When cubic Mn2Co21B6 (Fm-3m) (at a pressure of 1.5 GPa) is calculated with r²SCAN, the mean density of states in a window of roughly ±0.4 eV centred on E_F is 0.925 states/eV per atom, the spin polarization around the Fermi energy is -53.71 % and the highest spin moment of any atom is 3.520 μ_B.

When orthorhombic Cu2ZnGeS4 (copper zinc germanium sulfide) (Ama2) ((100)-plane biaxial strain: +1.5%) is calculated with LDA, the mean density of states in a window of roughly ±0.4 eV centred on E_F is 0.313 states/eV per atom.

We ran r²SCAN+rVV10 on monoclinic ordered Ti5Ta0.5Nb0.5 (C2/m) (+3.6% biaxial (001) strain at constant perpendicular cell length) and found that its mean density of states in a window of roughly ±0.4 eV centred on E_F is 1.565 states/eV per atom, its strain energy is 33.59 meV per atom and its mean biaxial stress (tension positive) is 8.009 GPa.

We ran GGA-PBEsol on tetragonal LiNbIrAl (P4/nmm) and found that its mean density of states in a window of roughly ±0.4 eV centred on E_F is 0.433 states/eV per atom and its relative energy E_rel (reference: F-43m ordering) is 213.5 meV per atom.

When trigonal Ti3VSe8 (P-3m1) is calculated with BEEF-vdW, the mean density of states in a window of roughly ±0.4 eV centred on E_F is 0.478 states/eV per atom, the spin polarization around the Fermi energy is 27.01 % and the highest spin moment of any atom is 1.196 μ_B.

We ran MS-B86bl on tetragonal Pd3Ge (I4/mcm) (at a pressure of 9 GPa) (remark: doubtful: the average over energy may be far from the value at the Fermi level itself, and can even change the other way) and found that its mean density of states in a window of roughly ±0.4 eV centred on E_F is 0.308 states/eV per atom.

We ran GGA-PBEsol on tetragonal Ru2VO6 (P-421m) and found that its mean density of states in a window of roughly ±0.4 eV centred on E_F is 0.500 states/eV per atom, its isotropic shear modulus μ (Hill approximation) is 104.6 GPa, its VRH Young's modulus is 278.9 GPa and its Poisson's ratio (Hill) is 0.333.

We ran r²SCAN on Nb2Sn3Ge (Fdd2) (-1.2% uniaxial strain along [001]) and found that its mean density of states in a window of roughly ±0.4 eV centred on E_F is 0.484 states/eV per atom, its strain energy is 1.244 meV per atom and its σ (uniaxial, tension positive) is -1.735 GPa.